DFT results

r²SCAN predicts that Hf2Pd3Au (P4mm) has a formation energy from the elements of -0.82 eV/atom.

r2SCAN+U predicts that ZnCrSnF6 (Cc, No. 9) has a zinc 3d occupation number per atom of 9.9, a band center ε_3d − E_VBM of occupied Zn states of -6.02 eV, a chromium 3d occupation number per atom of 4.3, a band center ε_3d − E_VBM of occupied Cr states of -1.20 eV, a tin 5s occupation number per atom of 1.8 and a band center ε_5s − E_VBM of occupied Sn states of -4.39 eV.

r²SCAN gives La6Rh2In (C2/m, No. 12) a reflectance at a wavelength of 450 nm of 53 %, a reflectance at a wavelength of 550 nm of 57 %, a reflectance at a wavelength of 633 nm of 59 % and a reflectance at a wavelength of 650 nm of 59 %.

r²SCAN predicts that CuAl2Cr3S8 (R3m) has an elastic constant C11 of 167 GPa, an elastic constant C12 of 65.5 GPa, an elastic constant C13 of 59.4 GPa, an elastic constant C33 of 181 GPa, an elastic constant C44 of 46.7 GPa and an elastic constant C14 of 9.6 GPa.

r²SCAN gives LiYHf2N4 (Cmcm) an electron effective mass along the a axis of 0.24 m_e, an electron effective mass along c of 0.65 m_e and an electron m* (∥ b) of 0.74 m_e.

r2SCAN+rVV10 gives PaOI (C2/m, No. 12) a magnitude of the Pa spin magnetic moment with spin-orbit coupling of 0.62 μB and a net μ_spin (SOC) of 0.94 μB per formula unit.

r²SCAN gives NaLi2TcO4 (I-42m, No. 121) an ab-plane hole mass of 10 m_e and a m*_h,∥c of 5.2 m_e.

r²SCAN gives KAl5S8 (C2/m, No. 12) an effective hole mass along a direction tilted 2° from the c axis of 0.70 m_e, a hole mass along the b-axis of 2.7 m_e and a hole effective mass at 2° from the normal to the bc plane of 4.4 m_e.